Relaxed structures from a DFT study of P on In's site near the interface of Al2O3 on In-terminated InP(001)

They can include metastable forms and reference structures, such as a clean host or a free molecule. Learned potentials proposed many of the starting structures, and made any amorphous part.

A periodic cell (Al116H4In111O196P97, charge +2), relaxed in HSE06:
524
Lattice="11.8136 11.8136 0 -11.8136 11.8136 0 0.3338 0.4991 31.6408" pbc="T T T"
In -5.354 5.682 0.046
In -5.361 17.51 0.017
O -3.935 10.823 0.099
O 7.885 10.811 0.113
In -11.306 11.939 0.091
In 0.51 11.919 0.088
In -2.809 3.051 0.197
In 2.767 3.314 0.232
In -0.294 6.305 0.194
In -2.824 14.866 0.161
In 2.752 15.123 0.24
In -0.323 18.123 0.193
In -5.732 11.842 0.433
In 6.083 11.836 0.432
In -2.89 9.217 0.888
In 8.933 9.219 0.923
In -8.873 9.101 1.005
In 2.943 9.095 1.006
P 4.524 4.75 1.556
P 4.515 16.557 1.563
P -1.512 4.659 1.713
P -4.4 13.59 1.704
P 7.414 13.582 1.712
P -1.53 16.464 1.704
P 1.548 1.721 1.817
P -4.491 7.485 1.774
P 7.319 7.48 1.773
P 1.535 13.525 1.822
P 1.362 19.243 1.849
P 1.368 7.427 1.864
P -1.186 10.771 1.86
P 10.639 10.776 1.873
P -7.259 10.648 2.045
P 4.551 10.648 2.045
In -5.91 15.092 3.147
In 5.898 15.088 3.147
In 0.023 3.208 3.187
In 3.074 6.083 3.217
In -2.847 12.13 3.202
In 8.97 12.128 3.209
In 0.009 15.018 3.183
In 3.066 17.899 3.214
In -2.956 6.109 3.258
In 0.043 9.126 3.317
In -2.963 17.914 3.261
In 0.051 20.936 3.323
In -5.829 9.002 3.36
In 5.981 8.999 3.358
In -8.833 12.161 3.378
In 2.974 12.159 3.382
P -1.446 1.798 4.738
P 1.545 4.646 4.68
P -4.437 4.664 4.725
P -1.46 7.61 4.715
P -4.322 10.595 4.679
P 7.497 10.587 4.676
P -7.283 13.618 4.741
P -1.456 13.611 4.743
P 4.527 13.616 4.739
P -4.44 16.474 4.74
P 1.534 16.462 4.674
P -1.458 19.418 4.714
P -7.396 7.609 4.768
P 4.42 7.608 4.774
P -10.263 10.589 4.786
P 1.541 10.587 4.787
In 0.072 6.154 6.145
In 5.999 12.07 6.145
In 0.03 0.285 6.178
In -2.932 3.236 6.202
In 3.002 3.223 6.208
In -5.871 6.158 6.206
In 5.942 6.159 6.219
In -2.896 9.122 6.189
In 8.926 9.121 6.19
In -5.819 12.071 6.159
In 0.021 12.096 6.182
In -2.935 15.045 6.221
In 2.994 15.039 6.197
In 0.072 17.968 6.154
In -8.807 9.13 6.253
In 2.998 9.127 6.251
P -1.43 4.715 7.646
P 1.513 1.752 7.669
P 4.452 4.706 7.694
P 1.495 7.642 7.672
P -4.401 7.669 7.659
P 7.421 7.672 7.663
P -7.313 10.629 7.672
P -1.448 10.616 7.666
P 4.498 10.637 7.651
P 10.384 10.614 7.663
P -4.396 13.553 7.691
P 1.512 13.565 7.66
P 7.43 13.552 7.666
P -1.429 16.53 7.66
P 4.459 16.514 7.675
P 1.509 19.458 7.676
In 0.031 3.239 9.124
In -2.902 6.199 9.106
In 2.977 6.187 9.142
In -5.86 9.145 9.148
In 0.017 9.132 9.123
In 5.955 9.166 9.124
In -8.816 12.097 9.127
In 3.001 12.1 9.117
In 8.922 12.1 9.13
In 0.037 15.045 9.128
In 5.941 15.033 9.117
In -5.871 15.053 9.141
In -2.892 18.025 9.12
In 3.004 18 9.135
In 0.041 20.956 9.129
In -2.916 12.081 9.152
P -1.421 1.762 10.625
P -4.39 4.719 10.562
P 1.464 4.748 10.62
P -7.328 7.647 10.619
P -1.459 7.672 10.615
P 4.455 7.692 10.584
P -10.31 10.635 10.609
P -4.404 10.623 10.641
P 1.486 10.637 10.57
P 7.429 10.645 10.6
P -7.37 13.597 10.614
P -1.438 13.573 10.614
P 4.465 13.578 10.607
P 1.515 16.537 10.598
P -4.392 16.566 10.593
P -1.42 19.486 10.623
In -2.925 3.265 12.035
In 2.951 3.272 12.042
In 5.969 6.269 12.048
In 2.937 9.149 12.014
In 8.917 9.184 12.044
In -2.904 15.094 12.039
In 2.972 20.939 12.03
In 0.047 0.293 12.114
In -5.827 6.175 12.082
In 0.002 6.219 12.116
In -2.943 9.119 12.098
In 0.02 12.076 12.085
In 5.974 12.14 12.069
In -5.865 12.155 12.072
In 2.981 15.063 12.053
In 0.074 18.013 12.085
P 4.441 10.614 13.437
P 4.397 4.825 13.473
P 7.468 7.726 13.546
P -7.346 10.597 13.47
P 1.486 13.606 13.525
P 7.466 13.621 13.549
P -4.393 13.672 13.529
P -1.406 16.529 13.549
P 4.509 16.486 13.533
P 1.493 1.849 13.601
P -1.51 4.74 13.574
P -4.366 7.617 13.608
P 1.43 7.779 13.576
P -1.507 10.631 13.558
P 10.363 10.62 13.586
P 1.532 19.5 13.59
In 5.979 9.275 14.924
In -8.891 11.985 14.865
In 2.997 12.095 14.884
In -5.867 15.245 14.876
In 2.931 6.28 14.954
In -5.793 9.233 14.974
In -3.027 12.081 15.013
In 8.926 12.158 15.045
In 3.073 17.998 14.964
In -2.788 18.101 14.978
In -0.12 3.252 15.065
In -0.14 9.141 15.107
In -0.033 14.99 15.052
In 5.953 15.027 15.053
In -0.032 20.904 15.059
In -2.925 6.154 15.171
P -7.407 13.692 16.281
P 1.215 5.032 16.426
P 4.529 7.72 16.381
P 1.319 10.853 16.373
P -4.729 10.953 16.446
P 4.687 13.253 16.407
P 1.692 16.372 16.388
P -4.39 16.705 16.376
P 1.389 22.574 16.434
P 7.315 10.805 16.462
P 4.566 19.466 16.45
P -1.525 13.534 16.583
P 10.409 13.511 16.662
P 7.393 16.44 16.653
P -1.275 19.312 16.678
P -1.493 7.637 16.755
In 2.6 3.262 17.32
In 2.851 9.194 17.413
In 8.881 9.182 17.545
In -3.234 9.316 17.535
In 2.871 20.908 17.539
In 3.107 14.665 17.652
In 6.312 6.633 17.821
In -3.142 15.057 17.813
In -5.554 6.482 17.988
In 0.644 17.772 18.143
In 0.338 0.489 18.218
In 0.209 12.383 18.158
O -5.023 13.949 18.235
P -6.513 14.081 18.21
In 8.803 14.835 18.157
O 1.438 7.976 18.387
O -6.989 15.598 18.38
O 1.454 19.604 18.416
In 0.178 6.34 18.469
In 6.058 12.169 18.454
O -4.63 8.175 18.621
O 7.337 8.203 18.571
O 1.458 13.938 18.749
O 1.553 2.141 18.754
O 7.773 13.23 19.151
O 4.438 15.111 19.17
H -2.217 4.068 19.288
O 2.665 10.144 19.319
O -7.301 13.35 19.307
O -9.387 10.016 19.392
O 8.62 10.28 19.378
H -2.68 15.602 19.375
O -3.306 10.247 19.486
O 3.353 5.818 19.653
O 4.296 12.496 19.735
O 3.404 17.784 19.729
Al 4.764 4.887 19.801
Al 1.296 9.031 19.769
O 5.627 10.274 19.803
O -5.724 17.84 19.838
O 0.669 4.646 19.875
Al 7.137 9.34 19.919
O 0.634 16.517 19.88
Al 1.102 20.482 19.884
Al -4.822 9.251 20.025
Al 4.617 16.599 20.029
O 6.079 17.613 19.996
O -0.538 21.142 20.029
O -0.41 9.363 20.081
O -0.345 11.812 20.061
O 11.531 11.804 20.109
Al 1.161 2.994 20.238
O -6.509 9.725 20.218
Al 1.108 14.817 20.221
Al 3.966 10.848 20.313
Al -1.758 10.64 20.353
Al 10.068 10.703 20.35
O -0.257 6.94 20.601
Al -8.152 9.867 20.638
Al 4.368 14.02 20.757
O 0.206 19.02 20.844
O -0.338 2.498 21.037
Al 7.949 13.215 20.966
Al -7.303 14.017 20.97
O -0.388 14.313 21.005
Al 3.03 6.712 21.073
O 2.226 8.25 21.078
O -5.387 13.724 21.121
O 6.235 13.952 21.14
O 2.719 2.996 21.244
O 2.568 14.769 21.22
O -6.69 15.696 21.184
Al 3.158 18.562 21.227
O 2.518 20.203 21.177
Al 0.308 5.505 21.358
O -4.584 8.138 21.44
O 7.124 8.262 21.386
O -2.256 12.26 21.379
O 9.535 12.295 21.354
Al -3.748 13.16 21.415
Al 0.482 17.414 21.391
Al 6.187 6.724 21.49
Al -5.588 6.659 21.584
Al -0.884 8.359 21.562
O 4.741 15.786 21.616
Al -0.924 20.245 21.602
O -2.257 9.619 21.744
O 9.492 9.656 21.707
O 8.517 14.847 21.706
Al -0.419 12.625 21.807
Al 11.363 12.62 21.82
O -3.222 14.868 21.794
O 3.164 10.597 21.976
Al -1.577 3.227 22.145
O 1.982 5.635 22.112
O 4.494 6.83 22.067
O 7.298 11.904 22.121
Al -5.04 15.423 22.069
O -8.72 10.548 22.195
Al -1.478 15.117 22.168
Al 6.682 15.432 22.159
O 2.125 17.443 22.168
O 4.578 18.682 22.232
O -4.444 11.738 22.281
O -7.496 12.809 22.259
O 4.258 12.927 22.334
O -0.962 4.873 22.417
O -0.875 16.777 22.36
O -10.566 12.72 22.539
O 1.25 12.699 22.546
O -4.901 17.218 22.471
Al 2.161 9.195 22.611
Al 3.05 15.854 22.624
O 6.91 17.184 22.595
O -2.013 19.218 22.621
Al 2.776 4.089 22.682
O -1.959 7.384 22.686
Al 8.385 8.58 22.713
O 0.35 9.005 22.714
O 0.305 20.901 22.736
Al -3.368 8.517 22.761
Al 5.94 12.819 22.811
Al 2.08 21.008 22.817
Al -5.841 12.654 22.853
Al 8.943 11.443 23.003
Al -8.98 12.114 23.003
Al 2.845 12.077 23.008
Al -2.77 11.321 23.086
O -0.918 11.43 23.24
O 10.845 11.445 23.239
O -0.877 2.234 23.441
O -0.829 14.094 23.445
O -5.324 14.349 23.48
O 6.477 14.412 23.586
O 4.118 4.653 23.675
Al -1.628 5.998 23.693
Al -1.592 17.862 23.661
O 1.452 3.686 23.803
O 2.88 8.04 23.766
O 1.587 15.508 23.787
Al 3.778 6.496 23.87
O 8.485 9.942 23.922
O 4.123 16.511 23.914
O 2.826 19.837 23.898
Al 0.956 1.971 23.982
O -3.255 9.877 23.986
Al -0.012 10.175 24.023
Al 1.043 13.81 23.982
O -4.276 19.461 24.021
O -4.248 7.636 24.081
O -2.991 12.863 24.112
Al 3.79 18.314 24.059
Al -0.085 22.036 24.084
O 1.813 10.279 24.241
O 8.785 12.854 24.161
Al -4.578 17.746 24.179
Al -4.63 5.948 24.296
O -2.898 16.953 24.398
O 1.713 22.063 24.392
O -2.925 5.149 24.49
O -9.029 13.046 24.512
O 2.768 13.004 24.548
O -0.152 6.328 24.632
O -5.691 12.17 24.609
O 6.11 12.166 24.579
O -0.124 18.155 24.619
O 5.231 6.694 24.842
Al -4.503 13.479 24.772
Al 7.285 13.47 24.815
Al 1.082 5.072 24.931
Al 1.142 16.872 24.91
O 5.273 18.594 24.95
Al -1.555 13.415 25.106
Al 10.222 13.387 25.128
Al 2.397 8.898 25.244
O 2.619 5.804 25.311
Al 8.124 8.898 25.328
Al -6.861 16.439 25.334
O -5.085 16.497 25.32
O 0.202 1.333 25.423
Al -3.688 8.866 25.378
O -0.824 9.524 25.439
O 0.225 13.198 25.419
Al 4.995 16.33 25.445
O 2.581 17.7 25.443
Al 2.352 20.714 25.378
O 6.738 16.509 25.458
O -0.873 21.326 25.473
O -5.5 9.507 25.638
O 6.308 9.488 25.589
O -2.416 19.335 25.75
O -2.398 7.538 25.809
Al -3.343 4.073 25.936
Al -0.487 7.737 25.919
Al -3.351 15.897 25.883
Al -0.491 19.536 25.934
O -1.637 3.268 25.987
Al 5.378 8.06 26.032
O -1.65 15.098 25.973
Al -6.442 8.109 26.137
Al -5.769 11.187 26.098
Al 6.037 11.174 26.063
Al -8.152 13.214 26.068
Al 3.661 13.168 26.085
O -7.284 14.816 26.076
O 7.796 14.247 26.25
O -4.029 14.259 26.207
O 4.57 14.736 26.163
O 1.235 8.249 26.366
O 3.715 8.651 26.355
O 0.99 4.247 26.489
O -2.128 12.237 26.477
O 9.688 12.224 26.512
O 0.99 16.052 26.482
O 1.191 20.06 26.482
O 3.694 20.502 26.459
O -7.28 11.807 26.728
O 4.532 11.763 26.742
O -3.252 9.674 26.946
O 8.546 9.662 26.923
Al -1.579 10.482 26.906
Al 10.219 10.476 26.943
Al 0.71 0.931 27.029
O 4.468 5.322 27.013
Al 0.718 12.754 27.014
O 4.47 17.089 27.07
Al 2.598 5.031 27.15
O -0.732 6.498 27.236
O 6.527 7.39 27.238
Al 2.584 16.845 27.194
O -0.772 18.295 27.23
Al -0.455 3.555 27.282
Al -2.496 6.591 27.292
O -5.267 7.402 27.305
O 0.213 11.143 27.254
O -9.463 13.236 27.293
O 2.359 13.207 27.319
Al -0.454 15.365 27.263
Al -2.536 18.414 27.251
O 0.217 22.946 27.282
O -4.91 12.05 27.42
O 6.898 12.033 27.404
O -3.23 16.823 27.414
O -3.176 4.993 27.476
Al 8.386 13.048 27.61
Al -3.419 13.067 27.59
Al 2.582 8.043 27.761
Al 2.565 19.836 27.85
Al -7.023 15.445 27.852
Al 4.785 15.408 27.932
O -0.32 13.766 28.048
O -0.318 1.956 28.061
O 1.911 6.38 28.089
O 1.892 18.174 28.171
Al 5.521 6.298 28.292
Al -4.161 8.808 28.311
Al 7.623 8.814 28.28
Al 5.539 18.087 28.33
O 3.058 3.763 28.36
O -1.009 9.384 28.424
O 3.041 15.547 28.397
Al 5.36 12.114 28.542
Al -6.45 12.163 28.541
O -1.034 21.21 28.455
Al 0.27 6.094 28.592
O 4.124 7.509 28.573
O 6.061 9.64 28.632
O 4.859 13.832 28.641
O -6.955 13.87 28.569
O -5.69 16.412 28.637
Al 0.228 17.896 28.595
O 4.132 19.297 28.615
O -2.972 7.43 28.709
O -5.724 9.633 28.666
O -3.296 14.466 28.727
O 6.142 16.385 28.682
O -3.004 19.246 28.674
O -0.166 4.397 28.849
O 1.984 9.489 28.848
Al 0.392 10.335 28.785
O 8.55 14.44 28.768
O -0.183 16.195 28.842
Al 0.379 22.15 28.822
Al -8.771 13.724 28.931
Al -3.968 16.037 28.909
Al 7.869 16.015 28.949
O 1.973 21.306 28.906
O -2.62 12.103 29.034
O 9.192 12.076 29.047
Al 3.038 13.684 28.957
O -8.141 11.934 29.323
O 3.665 11.897 29.335
Al -1.167 12.998 29.437
Al 10.625 13.014 29.446
Al -6.65 8.515 29.613
Al 5.148 8.523 29.588
Al -1.791 8.372 29.699
Al -1.834 20.176 29.698
O -0.314 7.095 29.834
O -3.328 9.521 29.787
O 8.443 9.498 29.778
O -0.383 18.882 29.835
O 6.104 7.066 29.939
O -0.041 11.672 29.914
O -0.051 23.504 29.932
O -5.701 7.055 29.976
Al -8.795 10.498 29.981
Al 3.002 10.462 29.974
Al -3.796 11.186 29.987
Al 8.02 11.166 30.004
O -5.387 12.024 30.021
O 6.428 11.989 30.026
O 1.717 2.127 30.131
O 1.702 13.912 30.148
Al 0.555 3.465 30.206
Al 0.549 15.266 30.197
O -3.703 4.79 30.65
O -3.718 16.615 30.616
O -0.925 2.468 30.748
O 4.149 9.342 30.728
O -7.652 9.367 30.73
O -0.936 14.272 30.733
H -7.556 14.83 30.839
H 4.25 14.817 30.864
O 1.284 4.718 31.203
O 1.269 16.515 31.203
O -1.427 8.43 31.445
O 2.098 10.811 31.43
O -9.69 10.853 31.439
O -1.445 20.255 31.442
